First-principles data

At the r²SCAN level, interstitial H in amorphous In-Ga-Sn oxide (In:Ga:Sn = 1:1:1) (charge +1, as a hydroxyl whose O is bonded to Sn at 2.13 Å, Sn at 2.34 Å, with the next O 2.3 Å from H) (remark: a learned potential made the glass; this method's wavenumbers just missed their lab check) shows an O-H stretching vibration wavenumber without anharmonic correction of 3641 cm-1, a d_O-H of 0.972 Å and a net charge on H by Bader partitioning of 0.59 e.